{"formula": "Rb2HgGeSe4(100) surface", "sg": "I-4", "case": "t_film = 7.7 Å", "xc": "mBEEF", "calculated minimum direct energy gap [eV]": 1.817}